DFT results

Compound  Space group  Theory  Remark  Energy of formation [eV per atom]
Sc2MoAlGa2  C2/m  SCAN  doubtful: it includes the strain energy of another functional's geometry  -0.53